Computed values

monoclinic ZrO2 in P21/c, Rh on Zr's site, charge +2, spin 3/2, about C1 symmetry, nucleus: O with 1 Rh at 2.13 Å and 3 Zr at 2.20 to 2.50 Å, 2.13 Å from the atom with the most spin / r2SCAN on HSE06 geometries (remark: a lower, rearranged state exists; in a test radical the isotropic part was over 25% off the all-electron value) / isotropic ¹⁷O hyperfine constant A_iso -4.51 MHz / electron–nuclear dipolar coupling constant T for ¹⁷O (A∥ = A_iso + 2T) -2.37 MHz